CrTiF6 (chromium titanium fluoride) (space group I4/mmm, No. 139) by r2SCAN+U -> swelling on filling with K 10.7 %, mean voltage on filling with K 2.82 V, mean binding energy of K in the voids 2.82 eV per atom, energy above rivals once filled with K 33 meV per atom, size of the change of volume for each K atom added 13.3 Å³